## SrRhBi intermetallic in P21/c
DFT (r2SCAN) results
total magnetic moment per atom: 0.0 μB/atom

## calcium hafnium nitride CaHfN2 in R-3m
r2SCAN, from the elastic constants results
polycrystalline longitudinal sound velocity: 6.85 km s⁻¹
shear-wave speed in the polycrystal: 4.24 km s⁻¹
ΘD (elastic): 591 K

## Ba5Nb3O13 in P63/m
DFT-PBEsol results
electronic part of the relative permittivity (εel): 3.63
frequency of the softest optical mode at the Brillouin-zone center: 21 cm⁻¹
wavenumber of the highest vibrational mode at the Brillouin zone center with TO–LO splitting: 827 cm⁻¹
width of the range with a negative dielectric constant within the 770–1250 cm⁻¹ window: 23.6 cm⁻¹

## manganese platinum antimonide MnPtSb6 in C2/m
DFT (r2SCAN) results
maximum magnetic moment on an individual atom: 3.41 μB
magnetization: 0.00 T
abs(P(EF)): 0.00 %
FM stabilisation energy against the most favourable competing order: -121 meV per magnetic atom